{"formula": "C₇Si₆Sn", "sg": "R3m", "case": "at 4 GPa", "xc": "PBE", "directionally averaged hole effective mass (harmonic mean) [m_0]": 0.624}
{"formula": "Ge₂PdPt₅Si", "sg": "Amm2", "case": "+0.8% biaxial strain in the (001) plane", "xc": "PBEsol", "longest Pd–neighbour distance in the first coordination sphere [Å]": 2.896, "strain perpendicular to the (001) plane [%]": -1.071}
{"formula": "TaW", "sg": "Cmmm", "case": "+3% uniaxial strain along [010]", "xc": "PW91", "calculated band gap [eV]": 0.0}
{"formula": "LiCuS", "sg": "F-43m", "case": "at 4 GPa", "xc": "PBEsol", "volume per atom [Å³/atom]": 13}